Calculated properties

a single Cu adatom at an A step (with a square microfacet), with W in every second site of its edge, of Cu(111) by transition-state theory on PBEsol (remark: the same calculation in r2SCAN+rVV10 missed its lab check on barriers; the added element's arrangement is assumed) -> intralayer hop rate per path on the terrace, 25 °C 3.8e+10 s⁻¹, intralayer hop rate per path on the terrace, 100 °C 8.6e+10 s⁻¹